Computed values

Task: estimate the r²SCAN result for Sn9Ag2Ba3 (space group Immm).
Answer: optical reflectivity R at 450 nm 58 %, optical reflectivity R at 550 nm 60 %, optical reflectivity R at 633 nm 60 % and optical reflectivity R at 650 nm 60 %

Q: What does r²SCAN give for NbZnAl2 (space group P4/mmm)?
A: The optical reflectivity R at 450 nm is 44 %, the optical reflectivity R at 550 nm is 41 %, the optical reflectivity R at 633 nm is 49 % and the optical reflectivity R at 650 nm is 50 %.

Q: What does r²SCAN give for Al5Cu3La2 (space group Ibam)?
A: The optical reflectivity R at 450 nm is 55 %, the optical reflectivity R at 550 nm is 51 %, the optical reflectivity R at 633 nm is 51 % and the optical reflectivity R at 650 nm is 50 %.

Task: estimate the r²SCAN result for BiZr4Sb (space group I4mm).
Answer: optical reflectivity R at 450 nm 39 %, optical reflectivity R at 550 nm 46 %, optical reflectivity R at 633 nm 52 % and optical reflectivity R at 650 nm 53 %

Q: What does r²SCAN give for Ti4C2AsSe (space group P-6m2)?
A: The optical reflectivity R at 450 nm is 38 %, the optical reflectivity R at 550 nm is 42 %, the optical reflectivity R at 633 nm is 49 % and the optical reflectivity R at 650 nm is 50 %.

Q: What does r²SCAN give for Mg2Rh3Sb (space group Cmmm)?
A: The optical reflectivity R at 450 nm is 46 %, the optical reflectivity R at 550 nm is 49 %, the optical reflectivity R at 633 nm is 49 % and the optical reflectivity R at 650 nm is 49 %.

Q: What does r²SCAN give for ordered TiPdCuIn0.5Ga0.5 (space group P-4m2)?
A: The optical reflectivity R at 450 nm is 43 %, the optical reflectivity R at 550 nm is 39 %, the optical reflectivity R at 633 nm is 44 % and the optical reflectivity R at 650 nm is 45 %.

Task: estimate the r²SCAN result for Ga2ZnBa2 (space group Immm).
Answer: optical reflectivity R at 450 nm 41 %, optical reflectivity R at 550 nm 48 %, optical reflectivity R at 633 nm 48 % and optical reflectivity R at 650 nm 48 %